PET-OMat-S (machine-learned potential) predicts that Sc$_8$CoAu$_5$Cu$_2$ in I4/mmm, tetragonal has a formation enthalpy of -0.61 eV atom⁻¹. GGA-PBEsol gives the CaPdNiAl$_5$ (010) surface in Imm2, orthorhombic (t$_{film}$ = 10.9 Å) a workfunction of 4.07 eV. r2SCAN+D3(BJ) predicts that the Sn$_4$SbAs$_2$ (101) surface in I-42m, tetragonal (t$_{film}$ = 15.7 Å) has a γ$_{surf}$ of 0.55 J/m². DFT-LDA gives the Sc$_4$Zr$_5$ (110) surface in I4/mmm, tetragonal (t$_{film}$ = 20.2 Å) a density of states within about 0.2 eV of the Fermi energy of 1.535 states/eV per atom. r2SCAN meta-GGA gives Y2ZnAl in Amm2 a lattice parameter a of 4.390 Å, a length of lattice vector b of 3.851 Å and a unit-cell parameter c of 11.44 Å. SevenNet-l3i5 (machine-learned potential) predicts that the (100) surface of PuOF in P4/nmm (7.8 Å film) has a γ$_{surf}$ of 0.59 J/m². HSE06 hybrid DFT predicts that a (001)-oriented film of CsLiPbSe$_2$ (about 10 Å thick, orientation given in the ordered crystal's axes, with thallium in place of the outermost cesium) has a CBM depth below vacuum of 3.41 eV. HISS gives a (100)-oriented film of Sr$_2$Ni$_3$ (about 8 Å thick, with calcium in place of the outermost strontium) a calculated electronic band gap of 0.00 eV. GGA-PBEsol predicts that the Zr$_5$Al$_3$ (101) surface in I4/mcm, tetragonal (t$_{film}$ = 4.8 Å) has a γ$_{surf}$ of 1.78 J/m². HSE06 hybrid DFT gives neutral O at an interstitial site in V$_2$W in I4/mmm, tetragonal (27-atom simulation cell, V-rich chemical potentials) (remark: doubtful: it includes the strain energy of another functional's geometry) an energy of formation of -3.34 eV. DFT-LDA predicts that the VPd$_2$Cu (110) surface in P4/mmm, tetragonal (t$_{film}$ = 9.6 Å) has a density of states within about 0.2 eV of the Fermi energy of 0.831 states/eV per atom. HISS predicts that Ti$_5$MnIr$_6$ in P2/m, monoclinic (remark: not the ground state) has a net magnetization of 0.38 μ_B/atom. HSE06 hybrid DFT gives the (100) surface of ScFe4P2 in P42/mnm (10.2 Å film) a calculated electronic band gap of 0.00 eV. DFT-LDA predicts that Bi substituting for Pb in 4H-PbI2 in P63mc (25% Bi) (remark: doubtful) has a net spin magnetization integrated over the cell of 0.112 μB and a highest spin moment of any atom of 0.067 μB. HISS gives the (11-20) surface of ZnInPS in R3m (12.0 Å film) a calculated minimum direct band gap of 2.674 eV. r2SCAN+D3(BJ)-ATM+SOC gives a neutral Ta-on-Mo antisite defect (next to 8 Mo) in TaMo$_3$ in P4/mmm, tetragonal (32-atom supercell) a density of states within about 0.4 eV of the Fermi energy of 0.495 states/eV per atom. r2SCAN+SOC predicts that a neutral Si vacancy defect (site 7 of 8) in Pt$_5$Ni$_3$Si$_8$ in Pm, monoclinic (32-atom supercell, elemental reference states) (remark: doubtful: it includes the strain energy of another functional's geometry) has an energy of formation of 1.16 eV. r2SCAN meta-GGA predicts that a Si substitutional on Ga in In$_2$GaP$_3$ in Pmn2$_1$, orthorhombic (substituted fraction x = 1/4) has a calculated maximum bandgap in the neighbourhood of the Fermi energy of 0.989 eV and a calculated highest occupied to lowest unoccupied eigenvalue gap of 0.000 eV. r2SCAN meta-GGA gives a neutral O vacancy defect (3-fold site) in BiTaO$_4$ in Pnc2, orthorhombic (24-atom supercell, elemental reference states) an energy of formation of 4.66 eV. optB88-vdW predicts that Ti$_3$Ru$_2$Rh in P4/mmm, tetragonal has a density of states within about 0.4 eV of the Fermi energy of 0.833 states/eV per atom. r2SCAN+rVV10 gives the FePd$_6$Zn$_5$ (100) surface in C2/m, monoclinic (t$_{film}$ = 13.0 Å) a γ$_{surf}$ of 1.63 J/m². r2SCAN+D3(BJ) gives a neutral N self-interstitial in Y$_2$Sc$_5$GaN$_8$ in C222, orthorhombic (32-atom supercell, elemental reference states) an energy of formation of 1.49 eV. r2SCAN+SOC predicts that Nb$_2$W$_3$Mo$_4$ in P-3m1, trigonal has a density of states within about 0.2 eV of the Fermi energy of 0.428 states/eV per atom. DFT-LDA predicts that Fe3Co3Pt2Ni2 in Pm has a density of states within about 0.4 eV of the Fermi energy of 1.038 states/eV per atom, a degree of spin polarisation around E$_F$ of -42.03 % and a highest spin moment of any atom of 2.731 μB. GGA-PBEsol gives YBiSe in P4/nmm, tetragonal a calculated electronic band gap of 0.00 eV. WC predicts that CrMoRu$_6$Al$_4$ in Amm2, orthorhombic (remark: doubtful: it includes the strain energy of another functional's geometry) has a ΔH$_{mix}$ relative to CrRu$_3$Al$_2$ (Cmmm) and MoRu$_3$Al$_2$ (Cmmm) of -5.252 meV per atom. HISS gives a Sn substitutional on Al (next to 10 Al and 3 Co) in Co$_2$Al$_5$ in P6$_3$/mmc, hexagonal (substituted fraction x = 1/20) a density of states within about 0.4 eV of the Fermi energy of 0.169 states/eV per atom. DFT-LDA predicts that the WAs$_2$ (010) surface in Cmc2$_1$, orthorhombic (t$_{film}$ = 11.7 Å) has a calculated electronic band gap of 0.00 eV. GGA-PBEsol gives a neutral Rh-on-Zn antisite defect in Sr$_2$Rh$_3$Zn in R-3m, rhombohedral (24-atom supercell, elemental reference states) an energy of formation of 0.28 eV. HISS gives the Y$_2$FeCo$_3$ (10-10) surface in P6$_3$/mmc, hexagonal (t$_{film}$ = 4.4 Å) (remark: doubtful: it includes the strain energy of another functional's geometry) a γ$_{surf}$ of 0.76 J/m². GGA-PBEsol predicts that Pd3Cu2In in Cmmm has a formation enthalpy of -0.31 eV atom⁻¹. r2SCAN+rVV10 predicts that a neutral Ni-on-Ir antisite defect in NbIrNi$_4$ in F-43m, cubic (24-atom supercell, elemental reference states) has an energy of formation of 0.67 eV.